First-principles data

Q: What does DFT (LDA) give for the (110) surface of Ba2Ir3O8 (space group C2/m) (5.6 Å film)?
A: The work function is 3.24 eV.

Q: What does DFT (LDA) give for a neutral Ti vacancy in Rb2TiBrI5 (space group I4mm) (36-atom cell, from the pure elements) (remark: doubtful: it includes the strain energy of another functional's geometry)?
A: The formation energy E_f is 4.47 eV.

Q: What does r2SCAN+SOC give for the (10-10) hexagonal PdWP2 surface (space group P63/mmc) (11.8 Å thick film)?
A: The work function is 4.89 eV.

Q: What does DFT-r2SCAN give for a substitutional potassium impurity at the rubidium site in Laves phase RbBi2 (12.5% K-doped)?
A: The length of lattice vector a is 9.590 Å, the avg. dopant–NN distance (16 neighbors) is 4.009 Å and the relative change in volume per atom is -0.436 %.

Task: estimate the PET-MAD-S 1.6 (machine-learned potential) result for orthorhombic Ca2LaIr (space group Pnma).
Answer: lowest optical phonon frequency at Γ (imaginary shown as negative) 35.48 cm⁻¹

Task: estimate the PBEsol+DMFT result for a neutral As vacancy in BaMn2As2O (space group P4/mmm) (24-atom cell).
Answer: largest long-lived d-shell local moment in the paramagnetic state 3.881 μB and instantaneous d-shell moment (maximum over sites) 4.006 μB

Q: What does HSE12 give for tetragonal BeCu2GeSe4 (space group I-42m)?
A: The DOS near EF (about ±0.4 eV) is 0.003 states/eV per atom.

Task: estimate the BLYP result for the (100) tetragonal Al3PAs2 surface (space group I-4m2) (6.0 Å thick film) (remark: doubtful: it includes the strain energy of another functional's geometry).
Answer: E_surf 0.74 J/m2